DFT results

With r2SCAN+rVV10 on rescaled PBEsol geometries, we obtain for adsorbed atomic H on the (111) surface of Cu in Fm-3m (unreconstructed, with the B step (close-packed, with a triangular microfacet), on the vicinal (332) surface with terraces 11.7 Å wide, one H per 7.6 Å of step, with H in the terrace's middle, bonded to 2 Cu of the terrace) (remark: not checked against measurements; sensitive to the k-mesh) a ΔE vs. lowest-energy terrace site of 0.14 eV.